Calculated properties

GGA-PBE run on double perovskite Ba2ZnMoO6, at p = 4 GPa finished: ⟨ε_∞⟩ = 5.320, mean long-wavelength refractive index = 2.307, birefringence Δn (n_e − n_o) = 0.000
rev-vdW-DF2 run on WNb2ReS8 [Pmm2] finished: formation energy per atom = -1.06 eV per atom